IrNiIn4 (P4/mmm), on the lattice of IrNiSn4; HISS; calculated energy band gap 0.0 eV